Compound  Space group  Theory  Remark  Highest zone-center phonon [cm-1]
Ca2HfOS3  Immm  PBEsol  without LO-TO splitting  542